Computed values

WC predicts that Sn_Zn in tetragonal AuCu3Zn4 (P4/mmm, #123) (sublattice concentration 1/16) (remark: doubtful: it includes the strain energy of another functional's geometry) has a ΔE_sub of 0.90 eV.